DFT results

formula	space group	system	theory	result	experimental value
ZnGeCl6	-	sheet, on the lattice of ZnGeBr6	DFT (PBEsol)	electron affinity 5.55 eV	-
Ba3AsPO8	R3m	under uniaxial strain of +4.5% in the [0001] direction	r2SCAN meta-GGA	lattice constant a 5.638 Å; lattice constant c 22.12 Å; density 5.284 g/cm³; mean distance to the nearest neighbour 1.886 Å; shortest distance from O to its first shell of neighbours 1.542 Å; longest distance from O to its first shell of neighbours 1.705 Å	-
chromium gallium carbide MAX phase	-	under uniaxial strain of +1.5% in the [1-100] direction	MACE-MPA-0 (machine-learned potential)	energy relative to the unstrained cell 1.947 meV/atom; uniaxial stress, positive in tension 3.655 GPa	-
titanium orthosilicate (TiSiO4)	P4122	-	DFT (PBE)	volume 20.8 Å³ per atom	-
Cu2InGaO4	P2/m	-	PET-MAD-S 1.6 (machine-learned potential)	lowest optical phonon at the zone centre (negative if imaginary) 45.68 cm⁻¹	-
ordered Ge0.75Si0.25	P-6m2	under uniaxial strain of -3% in the [0001] direction	DFT (PBEsol)	theoretical band gap 0.00 eV	-
GaAlB2N4	Cm	under uniaxial strain of -1.5% in the [001] direction	TPSS	theoretical band gap 4.01 eV	-
Cu2Zn3O5	R3m	-	SevenNet-0 (machine-learned potential)	bulk modulus 127 GPa	-
PbSnO2S	P4/mmm	at 3 GPa	DFT (PBEsol)	lattice constant a 4.048 Å; lattice constant c 4.985 Å; density 7.926 g/cm³; mean distance to the nearest neighbour 2.285 Å; mean distance from the Pb site to its 12 nearest neighbours 3.095 Å	-
CoAg4Al7	P2/m	at 4 GPa	DFT (PBE)	theoretical band gap 0.00 eV	-
CdCl2-type CoCl2	R-3m	+1.6% uniaxial strain along [11-20], other dimensions held	vdW-DF-C09	largest spin moment on one atom 2.468 μB; energy relative to the unstrained cell 0.705 meV/atom; uniaxial stress, positive in tension 0.727 GPa	unstrained CoCl2 (rhombohedral, R-3m): ordered moment = 3.1 μB (for Co, neutron diffraction)
InAlN2	R3m	on the lattice of InGaN2	DFT (PBE)	theoretical smallest direct gap 0.414 eV	Al0.5In0.5N (alloy, wurtzite, P63mc): optical gap = 2.56 eV (film, sputtered on sapphire, degenerate n-type 10^20-10^21 cm-3, Burstein-Moss shifted)